Computed values

HSE06 ΔSCF on r2SCAN+rVV10 geometries predicts that a Br atom (bonded to Hf of the surface) of reacted HBr (split into Br (on Hf) and H (on O)) on HfO2(-111) (monoclinic, clean surface) (coverage 0.76 per nm²) (remark: not checked against measurements; other products may be lower) has a Br 3d5/2 XPS chemical shift referenced to the Br atom bonded to H in the free HBr molecule of -3.65 eV.
DFT (r2SCAN) predicts that HfRuP (P-62m) (remark: not checked against measurements; the lattice has imaginary phonons at 295 K in one or more functionals) has a total Fermi surface area, summed over both spins of 19.2 Å⁻², an average Fermi velocity of 2.99 ×10⁵ m/s and a g(EF), electronic density of states per atom at the Fermi level of 0.749 states/(eV atom).
ωB97M-V//ωB97X-D3(BJ) predicts that the gas-phase dissociation ZrCp2Cl⁻ → ZrCp2⁻ + Cl (remark: not checked against measurements; a ground state's spin is unsure) has a ΔE_diss(0 K) of 5.49 eV.
HSE06-D3//r2SCAN+rVV10 predicts that HBr adsorbed on β-Si3N4(0001) with 6.0 OH and 6.0 NH per nm² (coverage 0.67 per nm², intact) (remark: not checked against measurements; the surface is metastable, as it has a lower form) has a ΔE_ads (negative means binding) of -0.35 eV.
RPBE gives an ordered alloy with Sn substituting for 1 of 8 Si atoms in elemental silicon (Si) (Fd-3m, no. 227) (neutral Si7Sn cell of symmetry P-43m, in shear on (111) along [11-2], other stresses relaxed) (remark: not checked against measurements; earlier instabilities weren't tested) a τ_ideal (true shear stress, first peak) of 6.18 GPa, an engineering shear strain at peak shear stress of 28 % and a change in ideal shear strength relative to the pure host of -20.8 %.
rev-vdW-DF2 gives the reaction Pt(CH3)2(Cp)* → Pt(CH3)2* + (Cp)* on Si-terminated PtSi(011) (axes b < a < c) (remark: this method puts whole depositions too far uphill; a pose with a barely broken bond is lower) a reaction energy at infinite separation of the adsorbed species of -0.56 eV.
LAK on r2SCAN geometries gives an O atom (bonded to 2 In and 2 Zn; 3.39 Å from the defect) at interstitial H (charge -1; as H on metal; nearest metals Zn at 1.7 Å, Zn at 1.8 Å, In at 2.1 Å, Zn at 3.1 Å and Zn at 3.7 Å) in a-In-Zn-O (cation ratio In:Zn = 1:2) (remark: such values missed their lab check; a learned potential made the glass; usually not the lowest form at this charge; the sign means little, as η is near 1) a ¹⁷O quadrupole coupling constant (C_Q) of -3.60 MHz.
r2SCAN on HSE06 geometries gives the V_{Sn}–F_{O} pair in rutile tin(IV) oxide (charge -2, spin 1/2, about C1 symmetry) a total spin population on the F atoms of 0.00 electrons, a total spin population on the O atoms of 1.02 electrons and a total spin population on the Sn atoms of -0.02 electrons.
DFT (PBEsol) predicts that chromium interstitial migration in zinc-blende carborundum (path: the lowest for long-range travel, charge +1) (remark: not checked against measurements) has a minimum eigenvalue of ΔPij = Pij(saddle) − ⟨Pij(ground state)⟩, averaged over orientations, P being the elastic dipole tensor (positive for expansion) of -5.7 eV, an intermediate principal value of the saddle-point elastic dipole tensor relative to the orientation-averaged ground state (positive = expansive) of 11.1 eV and a largest principal value of the saddle-point elastic dipole tensor relative to the orientationally averaged ground-state dipole tensor (positive for lattice expansion) of 11.1 eV.
ωB97M-V//r2SCAN+rVV10 gives the reaction Sc(CH3)* + 2 F* → Sc vacancy + ScF2(CH3)(g) at a top Sc atom (originally bonded to 5 F) on fivefold site of ScF3(100) (1.62 nm² cell) (remark: not checked against measurements; a state may be metastable; the vacancy's form may be peculiar to r2SCAN+rVV10) an energy change on desorption of the etch product of 5.18 eV.
LDA on r2SCAN+rVV10 geometries predicts that wurtzite AlN with In replacing Al at the 180° domain wall on (21-30) (an IDB* with a kink every 2½ cells, whose step moves those kinks, charge 0, one defect per 82 Å² of wall) (remark: not checked against measurements) has a binding energy of the defect to the domain wall, positive for attraction of 0.015 eV and an energy difference between the two domains (absolute value) of 0.000 eV.
scalar-relativistic ωB97M-V predicts that an isolated pair of neutral Be and Nb atoms (lowest electronic state found, relative to the separate atoms) (remark: not checked against measurements) has an energy relative to the separated atoms at R = 1.4 Å of 5.722 eV, an energy relative to the separated atoms at R = 1.5 Å of 3.749 eV, an energy relative to the separated atoms at R = 1.6 Å of 2.448 eV, an energy relative to the separated atoms at R = 1.8 Å of 0.670 eV, an energy relative to the separated atoms at R = 2 Å of -0.370 eV and an energy relative to the separated atoms at R = 2.2 Å of -0.687 eV.
B2GP-PLYP-D3(BJ)//ωB97X-D3(BJ) gives the gas-phase ion-pair formation e⁻ + Ir(allyl)(CO)3 → Ir(allyl)(CO)2⁻ + CO⁺ + e⁻ (remark: not checked against measurements) a thermodynamic threshold energy at 0 K of 14.33 eV.
PBE0-D3(BJ)//ωB97X-D3(BJ) predicts that the O⁻ + ReCl⁺ ion-pair channel of gas-phase ReOCl under electron impact (remark: not checked against measurements; includes a large, rough spin-orbit shift) has a thermodynamic threshold energy at 0 K of 12.96 eV.
LAK ΔSCF on r2SCAN geometries gives an O atom (of a hydroxyl; neighbours In at 2.16 Å (which has 5 O), In at 2.18 Å (5 O); H at 0.982 Å; 0.98 Å from the defect) at an O vacancy holding two H (charge +2; as one H on metal and a hydroxyl; the missing O was bonded to 3 In and 1 Ga; nearest metals In at 2.2 Å, In at 2.2 Å, In at 2.3 Å, Ga at 2.4 Å and In at 3.1 Å) in amorphous In-Ga-Zn oxide (In:Ga:Zn = 4:1:1) (remark: a learned potential made the glass; without the cell's charged background, about 0.2 eV higher per unit of positive charge) an EB(O 1s) − ⟨EB(O 1s, defect-free film)⟩ of 1.40 eV.
CCSD(T)//ωB97X-D3(BJ) predicts that the gas-phase ion-pair formation e⁻ + nPr → C2H5⁺ + CH2⁻ + e⁻ (parent molecule: propyl radical) (remark: not checked against measurements) has a thermodynamic threshold energy at 0 K of 11.60 eV.
r2SCAN+rVV10 predicts that the Rh(111)/Pca2_1-Hf0.5Zr0.5O2(111)/Rh(111) junction in short circuit (6 cation planes thick, ordered alloy, fcc Rh strained to fit the film, abrupt single-domain model, polarization counted from cubic fluorite, polarized from bottom to top, with one O vacancy in the outermost layer at the top interface, one per 45 Å², neutral cell) (remark: not checked against measurements) has an uncorrected vacancy formation energy referenced to O2 at 0 K of 3.64 eV, a Bader electron transfer from the defect to the bottom electrode atoms of 0.01 and a defect-to-top-electrode electron transfer (Bader, electrode atoms only) of 0.82.
ωB97M-V//PBE0-D3(BJ) predicts that the gas-phase reaction SiCl3OH → SiCl2OH + Cl (remark: not checked against measurements) has an enthalpy of reaction at 298 K of 474.7 kJ mol⁻¹.
HSE06 on r2SCAN geometries predicts that a Ga atom (bonded to 5 O; 2.99 Å from the defect) at an O vacancy holding one H (charge -1; as H on metal; the missing O was bonded to 3 Ga; nearest metals Ga at 1.3 Å, Ga at 1.6 Å, Ga at 2.6 Å, Ga at 3.5 Å and Ga at 3.5 Å) in a-Ga2O3 (remark: such values missed their lab check; a learned potential made the glass; metals trap two of the electrons, and in HSE06 such forms are almost never as stable as charge +1) has a ⁷¹Ga QCC (C_Q) of 36.9 MHz.
rev-vdW-DF2 gives the O3/NiSi(010) adsorption system, bare substrate, Pnma axes with b < a and b < c (coverage 0.89 per nm², intact) (remark: not checked against measurements; may include a relaxation of the slab itself; the thin slab distorts; the surface is metastable, as it has a lower form; at best metastable, as a reacted form is lower in r2SCAN+rVV10) a ΔE_ads (negative means binding) of -4.69 eV.
optB88-vdW//rev-vdW-DF2 predicts that the BH/Rh(211) adsorption system (remark: the same calculation in rev-vdW-DF2 missed its lab check) has an E_form using BH3 gas and H2 gas as references of -2.13 eV.
binary-encounter-Bethe (BEB) theory on Hartree-Fock orbitals with an ωB97M-V threshold gives gaseous Mo(CO)5(N2) (name: pentacarbonyl(dinitrogen)molybdenum) (remark: not checked against measurements; its ionization threshold is unsure; Hartree-Fock's electronic state may differ from DFT's) a Maxwellian-averaged ionization rate coefficient at an electron temperature of 2 eV of 9e-16 m³/s, a Maxwellian-averaged ionization rate coefficient at an electron temperature of 3 eV of 5.1e-15 m³/s, a Maxwellian-averaged ionization rate coefficient at an electron temperature of 5 eV of 2.6e-14 m³/s and a Maxwellian-averaged ionization rate coefficient at an electron temperature of 10 eV of 1.2e-13 m³/s.
PBEsol on r2SCAN geometries predicts that Ru impurity in zirconium boride (ZrB2) (P6/mmm, no. 191) (rich limits set by the pure elements or spontaneous vacancies, ignoring other compounds) (remark: the same calculation in r2SCAN missed its lab check; may not be converged with the cell's size; this route is in doubt) has an activation energy for Zr-vacancy-mediated diffusion at equilibrium under Zr-rich conditions, referenced to the most stable site of 10.57 eV and an equilibrium activation energy for diffusion by the Zr vacancy mechanism, relative to its most stable site (B-rich limit) of 7.08 eV.
r2SCAN+rVV10 predicts that a freestanding (10-10)-oriented film of wurtzite GaN (P63mc, 6 cation layers thick) (bare) (remark: not checked against measurements) has an average Bader charge per cation in cation layer 1 from each surface, both sides averaged of 1.57 e, an average Bader charge per cation in cation layer 2 from each surface, both sides averaged of 1.61 e and an average Bader charge per cation in cation layer 3 from each surface, both sides averaged of 1.62 e.
ωB97M-V//ωB97X-D3(BJ) predicts that the product complex in the Rh(CH2CHCH2)2(SiCl3) + CH3CHCH2 silylation channel of the gas-phase Rh(CH2CHCH2)3 + SiHCl3 reaction (singlet) (remark: not checked against measurements) has a H_rel (298 K, separated reactants as zero) of -126.9 kJ mol⁻¹.
hybrid DFT (HSE06) gives Zn_{Hf} in ordered Hf0.5Zr0.5O2 (Cmmm, no. 65) (remark: this charge state isn't settled) a nearest-neighbour Zn–O distance, charge state +1 of 1.91 Å, a magnitude of the Zn displacement from its lattice site for defect charge +1 of 0.53 Å, a nearest-neighbour Zn–O distance, charge state -2 of 2.10 Å and a magnitude of the Zn displacement from its lattice site for defect charge -2 of 0.01 Å.
ωB97M-V//ωB97X-D3(BJ) gives gaseous Mo(OH)3 (name: trihydroxomolybdenum) (remark: a ground state's spin is unsure) a change in cation energy upon geometry optimization from the neutral structure of -0.88 eV.
B2GP-PLYP-D3(BJ)//ωB97X-D3(BJ) gives the gas-phase ion-pair formation e⁻ + InCl2Br → InClBr⁺ + Cl⁻ + e⁻ (remark: not checked against measurements) a thermodynamic threshold energy at 0 K of 8.03 eV.
HSE06-D3(BJ)//r2SCAN+rVV10 predicts that the reaction [C4H9O3P]H* + MoCl5 → [C4H9O3P]MoCl4* + HCl at a full inhibitor layer of butylphosphonic acid (bound by BuPO3H2 + OH* → PC4H10O3* + H2O; 5.6 per nm²), less one molecule per cell, on model native oxide of Cu: Cu2O(100), bridging OH coverage 5.6 per nm² (1.43 nm² cell) (remark: not checked against measurements; from a constrained structure, not a true saddle; its electronic state is in doubt; the adsorbed precursor is ionized, so this holds only at about one per cell; the reference layer relaxed to a lower form; the true top may be higher) has an activation barrier relative to the adsorbed state of 1.54 eV.
ωB97M-V without VV10//ωB97X-D3(BJ) gives gaseous LaCl3(C2H4) (name: trichloro(ethylene)lanthanum) (remark: not checked against measurements) an α_iso (static, electronic) of 16.7 Å³.
CCSD(T)//ωB97X-D3(BJ) predicts that the dissociative attachment process e + SiH3I → H + SiH2I⁻ in the gas phase (remark: not checked against measurements) has a thermodynamic threshold energy at 0 K of 1.63 eV.
r2SCAN+rVV10 gives Hf(NMe2)4 adsorbed on bare rutile TiO2(110) (coverage 0.87 per nm², intact) (remark: partly dissociated, with a bond stretched by over 18%; the gap nearly closes, so it's sensitive to the cell and method; at best metastable, as a reacted form is lower in r2SCAN+rVV10) a shortest Hf-O bond length between adsorbate and surface of 2.17 Å, a shortest N-Ti bond length between adsorbate and surface of 2.10 Å, a largest change in Hf-N bond length on adsorption of 0.375 Å, a largest change in C-N bond length on adsorption of 0.037 Å and a largest change in C-H bond length on adsorption of -0.018 Å.